DFT results

crystal; case; method; remark; log10 of the relative uptake rate on W(110) versus Si3N4 at 150 °C; log10 of the relative uptake rate on W(110) versus Si3N4 at 250 °C; log10 of the relative uptake rate on W(110) versus Si3N4 at 350 °C
bare W(110) vs. amorphous Si3N4 (4.3 nm⁻² NH2, 4.3 nm⁻² NH); "initial uptake of dicarbonyl(methylcyclopentadienyl)(nitrosyl)molybdenum after the inhibitor aniline (100 Pa; a full layer wherever it stays), 10 Pa precursor partial pressure"; transition-state theory on rev-vdW-DF2//r2SCAN+rVV10 (no better than guessing on published processes); "this method missed its lab check on sticking probabilities; first steps on ideal surfaces, not a film's selectivity; one patch of a glass that a learned potential made; the slab has a lower form; this approach missed its lab check on selectivity; uptake on W(110) may be too high"; 12.9; 11.5; 10.5